a-SiO2 with OH coverage of 4.1 nm⁻², N atom (in C8H18MoN2; bonded to C and Mo; one of 2 alike) of the adsorbed product of the step O-H* + O-Mo(NtBu)2(NMe2)* → (O)2Mo(NtBu)2* + HNMe2 (earlier: Mo(NtBu)2(NMe2)2 binds at O-H and loses NMe2 as HNMe2), areal coverage of 0.69 per square nanometer; PBEsol ΔSCF on r²SCAN+rVV10 geometries (remark: its lab check passed, but had no case like this; one small patch, and a learned potential made the glass; the surface is metastable, as it has a lower form; the product may have lower forms); N 1s binding energy (referenced to the vacuum level of the adsorbate-free surface, calibrated to one measured line): 403.31 eV
β-Si3N4(0001) (6.0 NH2/nm², 6.0 NH/nm²), surface N atom (bonded to 2 H and Si, and to Si of the adsorbate; donating an H bond to N; level with the adsorbate-free surface's top heavy atom) beside intact adsorbed SiCl4, areal coverage of 0.67 per square nanometer; PBEsol ΔSCF on r²SCAN+rVV10 geometries (remark: its lab check passed, but had no case like this); N 1s binding energy (referenced to the vacuum level of the adsorbate-free surface, calibrated to one measured line): 403.34 eV; ΔEB(N 1s) relative to the substrate line: 2.79 eV